{"formula": "Ga at the [1̄11] Σ13 (431) symmetric tilt grain boundary in bcc Mo", "case": "A = 1.01 nm² per solute", "xc": "DFT (PBEsol)", "remark": "only its sign in r2SCAN was checked against measurements", "ΔW_sep per solute atom (Rice-Wang), solute at the most stable site of either fracture surface, negative for embrittlement [eV]": -1.13}